According to mBJ, H substituting for O (site 1 of 3) in Sn3GeO8 (Immm) (1 in 16) has a calculated widest gap near the Fermi level of 2.854 eV and a calculated gap between filled and empty levels of 0.000 eV. According to PET-OMat-S (machine-learned potential), Zr3CN2 (I4/mmm) has a lowest optical phonon at the zone centre (negative if imaginary) of 171.4 cm⁻¹. According to MACE-MPA-0 (machine-learned potential), neutral Vac_Zn in MgZnO2 (No. 166) (28-atom cell, from the pure elements) has a formation energy of 3.6 eV. According to LDA, Pb substituting for Ge (site 1 of 2) in PtPd3Ge2Si2 (Pm) (12.5% Pb) has a lattice constant a of 5.654 Å, a lattice constant b of 3.551 Å, a lattice constant c of 6.120 Å, a mean distance from the doped site to its 8 nearest neighbours of 2.755 Å and a change in volume per atom of 2.127 %. At the PBEsol level, the (11-20) surface of CoCu (P-6m2) (3.7 Å film) shows a density of states within about 0.2 eV of the Fermi level of 1.077 states/eV per atom and a largest spin moment on one atom of 1.872 μB. At the PET-OMAD-S+D3(BJ) (machine-learned potential) level, Ag3BiSe3 (R3c) shows a formation energy of -0.1 eV/atom. At the PBEsol level, Ti2NbVO8 (Immm) shows a net magnetic moment of 0.2 μB/atom. At the r2SCAN level, neutral Nb_Mo in NbMoN2 (No. 25) (32-atom cell) shows a mean outward shift of the defect site's first shell of neighbours of 0.005 Å and a largest shift of a host atom of 0.017 Å. According to PBE, the PdNi2 (10-10) surface (No. 164) (6.9 Å film) (remark: doubtful) has a density of states within about 0.2 eV of the Fermi level of 1.659 states/eV per atom and a largest spin moment on one atom of 0.841 μB. According to PBEsol, the W3Ge2Si4 (010) surface (No. 42) (13.8 Å film) has a surface energy of 2.2 J/m2. At the PBEsol level, the Sc3Al2N5 (010) surface (No. 71) (6.6 Å film) shows an electron affinity of 3.1 eV. According to LDA, zirconium monotelluride (No. 187) has a bulk modulus of 110 GPa. According to PBEsol, Al3GaN4 (P-43m) has a density of 4.011 g/cm³, a mean distance to the nearest neighbour of 1.902 Å, a mean distance from Ga to its 4 nearest neighbours of 1.949 Å and a mean distance from Al to its 4 nearest neighbours of 1.895 Å. According to PBE, the niobium hemicarbide (10-10) surface (No. 164) (10.9 Å film) has a surface energy of 3.0 J/m2. At the PBE+D3(BJ) level, a sheet of GeS2 (P42/nmc) (3 layers) shows a calculated smallest direct gap of 1.434 eV. According to PBEsol, Ti4V4Mn4Fe3Co (No. 107) has a density of states within about 0.4 eV of the Fermi level of 0.615 states/eV per atom and an energy of mixing from TiVMnFe and TiVMnCo in the P4mm structure of 0.608 meV/atom.